Compound & Symmetry & Case & Method & Result \\
\hline
Pt2Se6Sn & P-3m1, No. 164 & (0001) in-plane biaxial strain of +1% & optB88-vdW & DOS near EF (about ±0.2 eV) 0.117 states/eV per atom \\
Se2Si & Pa-3, No. 205 & - & r2SCAN+D3(BJ) & DOS near EF (about ±0.4 eV) 0.338 states/eV per atom \\